According to DFT-PBEsol, ScHf2Zr (Pmm2) (on the lattice of LuHf2Zr) has a density of states within about 0.2 eV of the Fermi level of 0.829 states/eV per atom and a mean Fermi velocity of 2.661 10⁵ m/s.

According to optB88-vdW, trigonal Se (P3221) (+0.8% uniaxial strain along [11-20]) has an energy relative to the unstrained cell of 0.096 meV/atom and a uniaxial stress, positive in tension of 0.123 GPa.